DFT results

HSE06 on r2SCAN geometries gives an O atom (bonded to 1 In and 2 Ga at 1.87 to 2.20 Å) in low-density amorphous structure of InGaZnO4 at 5.24 grams per cubic centimetre (defect-free, melt-quenched sample 8) (remark: such values missed their lab check; a learned potential made the glass) a quadrupole coupling C_Q of ¹⁷O of 6.59 MHz.